DFT results

Ga1 N1, complex formed by a B atom occupying a Ga lattice site and a N vacancy, charge +3, Cs symmetry, local vibrational mode: the highest of 9
functional: HSE06 at r²SCAN's lattice
mode frequency (harmonic): 972 cm-1

the reaction AlH(CH3)2* → Al(CH3)2* + H* on Al-terminated RuAl(100) precovered with 22.3 Ru per nm², 1.07 nm² cell
functional: harmonic transition-state theory on r²SCAN+rVV10//rev-vdW-DF2
remark: the same calculation in rev-vdW-DF2 missed its lab check on clean surfaces' barriers; a bond is so stretched that an adsorbate may be little more than its pieces; the program warned about an electronic state; an adsorbed state may be short-lived; it may split as it lands; the layer has a lower arrangement that the search missed; the layer is metastable
log₁₀ of the forward rate constant kf (s⁻¹) at 200 °C: 12.8
log₁₀ of the forward rate constant kf (s⁻¹) at 300 °C: 12.8
log₁₀ of the forward rate constant kf (s⁻¹) at 400 °C: 12.9